Simulation summary

We ran ωB97M-V//ωB97X-D3(BJ) on the gas-phase dissociation GaH3(PMe3)⁻ (in loosely held pieces) → GaH2(PMe3) + H⁻ (remark: not checked against measurements; the ion is at best metastable; a dipole-bound anion wouldn't show in this basis) and found that its dissociation energy at 0 K is 2.27 eV.
When the gas-phase dissociative electron attachment e⁻ + SnMe2(OMe) → SnMe(OMe)⁻ + CH3 is calculated with PBE0-D3(BJ)//ωB97X-D3(BJ) (remark: not checked against measurements), the thermochemical threshold energy at 0 K is 0.56 eV.
We ran rev-vdW-DF2 on ZrCp(NMe2)3 adsorbed on bare NiSi(010), in the setting Pnma, whose b is the shortest axis (coverage 0.44 per nm², intact) (remark: the thin slab distorts; the surface is metastable, as it has a lower form) and found that its shortest bond from adsorbate N to surface Si is 1.93 Å.
When the etch step (*Ge)2(*GeH)GeF + HCl(g) → (*Ge)(*GeH)GeClF + *GeH (HCl breaking the Ge-Ge back bond) on H-terminated Ge(100)-(2×1) (one H per dimer atom) (1.28 nm² cell) is calculated with r²SCAN+rVV10 (remark: this method missed its lab check on barriers), the activation barrier (from the adsorbed state) is 1.51 eV, the transition-state energy (relative to the separated reactants) is 1.09 eV, the reverse barrier is 1.27 eV and the overall barrier (largest rise from any state to a later one) is 1.51 eV.
When SiH₃SiH₂SiH₂* → SiH₂SiH₂* + SiH₃* over the Si-terminated (011) facet of PtSi (b < a < c) is calculated with rev-vdW-DF2, the Si-Si distance in the transition state (breaking bond) is 2.56 Å, the magnitude of the transition state's imaginary frequency (rigid slab) is 170 cm-1, the net Bader charge on the adsorbate in the transition state is 0.21 e and the zero-point correction to the forward barrier is -0.04 eV.
We ran ωB97X-D3(BJ) on gaseous MnCl(CO)4 (name: tetracarbonylchloromanganese) and found that its Mn-Cl distance is 2.225 Å, its shortest Mn-C distance (center to ligand) is 1.815 Å, its longest Mn-C distance (center to ligand) is 1.893 Å, its smallest C-Mn-C angle is 91 degrees, its largest C-Mn-C angle is 173 degrees and its smallest C-Mn-Cl angle is 87 degrees.
When tetragonal (P4mm) PbTiO₃(001) sandwiched between RuO₂-terminated SrRuO₃(001) electrodes under short-circuit conditions (21 cation planes thick, ending in PbO, cubic perovskite SrRuO3 strained to fit the film, abrupt single-domain model) is calculated with r²SCAN+rVV10 (remark: not checked against measurements; carriers spilled into the film in r2SCAN+rVV10, so barriers and fields reflect a pinned band edge, not the interface), the out-of-plane zero-field polarization of the structure in the film's middle is 75.3 μC/cm² and the electric displacement field in the film's middle is 73.2 μC/cm².
When the reaction O-H* + MoOF4 → O-MoOF3* + HF on amorphous SiO2 with 4.1 OH per nm² (1.45 nm² cell) is calculated with rev-vdW-DF2//r²SCAN+rVV10 (remark: not checked against measurements; one patch of a glass that a learned potential made; the slab has a lower form), the reaction energy (from the separated reactants to the adsorbed products) is -0.59 eV, the reaction energy (from the separated reactants to the separated products) is -0.34 eV and the desorption energy of the gaseous product is 0.25 eV.
We ran B2GP-PLYP-D3(BJ)//ωB97X-D3(BJ) on the gas-phase EI fragmentation COF₂ + e⁻ → [CF₂]⁺ + O + 2e⁻ (remark: not checked against measurements) and found that its thermochemical threshold energy at 0 K is 18.01 eV.
We ran LAK on InBa in Cmcm, no. 63 (r2SCAN structure, axes c < a < b) and found that its mean Fermi velocity is 4.97 ×10⁵ m/s.
We ran r²SCAN + a wind-force scattering model on the vacancy-mediated Al self-diffusion jump in IrAl₃ in P6₃/mmc, no. 194 (2.76 Å jump with fractional vector 0.33, 0.67, -0.16, from the 4f Al site to an equivalent one) (remark: this method missed its lab check; the lattice has imaginary phonons in one or more functionals; the scattering model may not suit this case; its sign is often wrong in transition metals) and found that its electron-wind coefficient K, the wind's effective charge times the resistivity (negative if pushed along the electron flow) (current along the jump) is 188 μΩ cm, its electron-wind coefficient K, the wind's effective charge times the resistivity (negative if pushed along the electron flow) (current along c) is -63 μΩ cm and its electron-wind coefficient K, the wind's effective charge times the resistivity (negative if pushed along the electron flow) (current across c) is 250 μΩ cm.
When an atomic N adlayer on the Si/Ti-terminated C54-TiSi₂(131) surface (a < b < c) (1.11 nm² cell) is calculated with harmonic free energies on RPBE//rev-vdW-DF2 (remark: not checked against measurements; rough, and ignores reactions), the equilibrium coverage (200 °C, under 10 Pa of N2) is 3.6 per nm², the equilibrium coverage (300 °C, under 10 Pa of N2) is 3.6 per nm² and the equilibrium coverage (400 °C, under 10 Pa of N2) is 3.6 per nm².
We ran r²SCAN+rVV10//rev-vdW-DF2 on the reaction AlH2(acac)* → AlH(acac)* + H* on Ru(0001) (acac: acetylacetonate) (remark: this method puts whole depositions too far uphill) and found that its reaction energy (each species adsorbed separately) is 0.02 eV.
We ran PBEsol on rescaled r²SCAN geometries on NiAl (nickel monoaluminide) in Pm3̄m, no. 221 (remark: not checked against measurements) and found that its bulk ballistic conductance per area at 300 K (along [10-1]) is 1.03 ×10¹⁵ S/m².
We ran PBEsol (partly with r²SCAN force constants) + T-matrix and Boltzmann transport on a Ca dopant on a Si site in zinc blende GeSi in F4̄3m, no. 216 (ordered model, charge -2, Ca relaxed off the site, no free-carrier scattering, 1e20 defects/cm³) (remark: the same calculation in r2SCAN missed its lab check on dopants that give free carriers; from a small supercell, whose images affect the defect strongly; the real, disordered material conducts heat much less well; rough, as an atom is too loosely held to be harmonic) and found that its reduction of the lattice thermal conductivity at 300 K is 73 % and its added thermal resistivity at 300 K is 25 m K/kW.
When the gas-phase bond fission of ClCO yielding CCl + O is calculated with r²SCAN-D4//ωB97X-D3(BJ) (remark: not checked against measurements), the bond dissociation energy at 0 K is 7.40 eV.
We ran B2GP-PLYP-D3(BJ)//ωB97X-D3(BJ) on the gas-phase dissociative ionization e⁻ + HNMe2 → CH2NHMe⁺ + H + 2 e⁻ (parent molecule: dimethylamine) (remark: this method's mean absolute error is over its lab check's limit) and found that its thermochemical threshold energy at 0 K is 9.60 eV.
When the aqueous cleavage of the Si-C bond of Si(OH)3-CH2Cl (a cluster model of a low-k film, as made or after a plasma) by HF (3 further explicit waters, etchant at 1 mol/L, associative path) is calculated with r²SCAN-D4/SMD//B3LYP-D4 (remark: this method missed its lab check; the change with temperature is unreliable), the log10 of the Eyring rate per bond in s⁻¹ (80 °C, 1 mol/L of etchant) is -8.4.
When tetragonal (P42/nmc) HfO₂:Sr with Sr at a cation-site fraction of 3.12% and compensating V_O at an O-site fraction of 1.56% (clamped to the polar phase's (001) plane at -3% biaxial strain, in its own lowest orientation, one quasi-random Hf31SrO63 cell) is calculated with r²SCAN+rVV10 (remark: not checked against measurements; the tetragonal cell is distorted, and is tetragonal only on average), the calculated band gap (counting any defect levels) is 4.66 eV.
We ran LAK on r²SCAN geometries on a Ga atom (bonded to 4 O; 3.93 Å from the defect) at interstitial H (charge -1; as H on metal; nearest metals In at 1.8 Å, Zn at 2.2 Å, Zn at 2.9 Å, Zn at 2.9 Å and Ga at 3.1 Å) in amorphous oxide with a metal composition of In:Ga:Zn = 1:3:2 (remark: such values missed their lab check; a learned potential made the glass; usually not the lowest form at this charge; includes a lasting rearrangement of the glass) and found that its quadrupole coupling C_Q of ⁷¹Ga is 9.9 MHz.
When a Cu dopant on a B site in h-boron nitride in P6₃/mmc, no. 194 is calculated with DD-RSH-CAM, the distance from the Cu atom to its nearest neighbour, N (charge +1) is 1.83 Å, the displacement of the Cu atom from the lattice site (charge +1) is 1.20 Å, the distance from the Cu atom to its nearest neighbour, N (charge 0) is 1.80 Å, the displacement of the Cu atom from the lattice site (charge 0) is 1.00 Å, the distance from the Cu atom to its nearest neighbour, N (charge -1) is 1.81 Å and the displacement of the Cu atom from the lattice site (charge -1) is 1.02 Å.
When the reaction 2 MoOCl3(g) + 4 HI(g) → Mo(s) + MoO2Cl2(g) + 2 I2(g) + 4 HCl(g) is calculated with optB88-vdW//rev-vdW-DF2 (remark: this method missed its lab check, putting depositions too far uphill), the electronic reaction energy is 0.58 eV, the reaction free energy with each gas at 1 bar (200 °C) is 0.47 eV, the reaction free energy with each gas at 1 bar (300 °C) is 0.42 eV and the reaction free energy with each gas at 1 bar (400 °C) is 0.38 eV.
When hcp magnesium is calculated with HSE06 hybrid DFT (remark: not checked against measurements), the product ρλ of resistivity and mean free path (constant mean free path, along a) is 10.7 ×10⁻¹⁶ Ω m², the product ρλ of resistivity and mean free path (constant mean free path, along c) is 9.32 ×10⁻¹⁶ Ω m² and the product ρλ of resistivity and mean free path (constant mean free path, averaged over directions) is 10.2 ×10⁻¹⁶ Ω m².
When gaseous SnCl4(PH3) (name: tetrachloro(phosphine)tin) is calculated with r²SCAN-D4//ωB97X-D3(BJ) (remark: not checked against measurements), the vertical ionization energy is 9.99 eV, the vertical electron affinity is 1.29 eV, the adiabatic electron affinity is 2.52 eV and the anion vertical detachment energy is 3.41 eV.
When V_O near the a-Al₂O₃/a-InGaZnO₄ interface (1.4 Å into the amorphous Al2O3 from interface 2, total charge 0, reaction: the O vacancy + H2 → 2 H on its cations) is calculated with RPBE (remark: one path at one site in one model; not checked against measurements), the forward barrier is 1.40 eV, the reverse barrier is 1.73 eV and the reaction energy (final less initial state) is -0.33 eV.
When Si–O bond cleavage in SiF₃-OSi(OH)₃ (SiO₂ cluster model) by HF₂⁻ and NH₄⁺ in aqueous solution (3 further explicit waters, etchant at 1 mol/L, its parts already together, associative path) is calculated with ωB97M-V/C-PCM//B3LYP-D4 (remark: this method missed its lab check; the change with temperature is unreliable), the log10 of the Eyring rate per bond in s⁻¹ (80 °C, 1 mol/L of preassociated etchant) is 8.7.
We ran r²SCAN on r²SCAN+rVV10 geometries on the adsorbed product of the step O-H* + Sn(NMe2)4 → O-Sn(NMe2)3* + HNMe2 on hydroxylated monoclinic HfO2(001), with 7.6 bridging OH per nm² (coverage 0.95 per nm²) (remark: the product may have lower forms) and found that its shift of the vacuum level by the adsorbate (relative to the adsorbate-free surface) is -0.21 eV.
When an F atom (bonded to Ta, and to Al of the surface) of intact adsorbed TaF5 on clean (110)-oriented RuAl surface (coverage 1.00 per nm²) is calculated with PBEsol ΔSCF on r²SCAN+rVV10 geometries (remark: not checked against measurements), the core-level F 1s binding-energy shift (relative to F bonded to Ta in gaseous TaF5, 1.84 Å from its heavy neighbour, after adding the adsorbate-free surface's work function) is -3.89 eV.
We ran r²SCAN ΔSCF on r²SCAN+rVV10 geometries on a C atom (in C4H10AlO; bonded to 3 H and Al) of reacted AlMe2(OiPr) (split into C4H10AlO (on W) and CH3 (on W)) on bare W(110) (coverage 0.88 per nm²) (remark: not checked against measurements; other products may be lower) and found that its initial-state part of the C 1s shift (relative to C bonded to 3 H and Al in gaseous AlMe2(OiPr), after adding the adsorbate-free surface's work function) is 0.94 eV.
We ran r²SCAN+rVV10 on a polar o-phase (Pca21) ZrO₂ (100) film with 2 layers of metal ions and vacuum on both sides (polar axis c, with 2 × (O replaced by 2 F) on each face per 26 Å² cell) (remark: not checked against measurements) and found that its change from the bulk in the spacing between cation layers 1 and 2 (counted from the surface, mean of both faces) is 1.7 %.
We ran TASK on r²SCAN geometries on SiGe (space group F-43m) doped with 2.2×10²⁰ cm⁻³ N occupying 0.926% of the Si sublattice (ordered alloy, periodic array of neutral dopants, at the undoped r2SCAN lattice, no spin-orbit coupling) (remark: not checked against measurements) and found that its magnetic moment per dopant is 0.92 μB, its magnetic moment on N is 0.05 μB and its magnetic moment on N's neighbors is 0.23 μB.
We ran DD-r²SCAN on the complex formed by a P dopant on a Si site and an O interstitial in beta-silicon nitride (in its lowest form at each charge) (remark: not checked against measurements) and found that its lowest principal value of the elastic dipole (positive if it expands the crystal) (charge -1, Fermi level at the valence band top) is -6.1 eV, its middle principal value of the elastic dipole (positive if it expands the crystal) (charge -1, Fermi level at the valence band top) is 5.9 eV and its highest principal value of the elastic dipole (positive if it expands the crystal) (charge -1, Fermi level at the valence band top) is 9.5 eV.